First-principles data

ZnFe<sub>2</sub>Se<sub>4</sub> (space group Fd-3m, No. 227) by DFT (PBE) → volume per atom 19.2 Å3/atom
NbMoS4 (space group P-6m2) by DFT-LDA → calculated band gap 0.00 eV
Cd3Ag2Cu7 (space group P-4m2) by AM05 (remark: doubtful) → DOS within ~0.4 eV of E<sub>F</sub> 0.305 states/eV per atom
NbSn<sub>3</sub>S<sub>2</sub>Se<sub>6</sub> (space group P3m1, No. 156) by DFT-LDA (remark: doubtful: it includes the strain energy of another functional's geometry) → heat of formation -0.48 eV atom⁻¹
Mn<sub>2</sub>PI (space group P-6m2, No. 187) by DFT (PBE) (remark: not the ground state) → DOS within ~0.2 eV of E<sub>F</sub> 0.744 states/eV per atom, average electron speed at the Fermi level 2.823 10⁵ m/s, degree of spin polarisation around E<sub>F</sub> -4.34 %, highest spin moment of any atom 3.604 Bohr magnetons
Ni<sub>2</sub>Y (space group Fd-3m, No. 227) by DFT-LDA → heat of formation -0.47 eV atom⁻¹
CoNi2Si6 (space group Immm), -0.8% biaxial strain in the (001) plane by DFT (PBE) → calculated band gap 0.00 eV
CuZr (space group Cm, No. 8) by DFT (PBE) → volume per atom 17.6 Å3/atom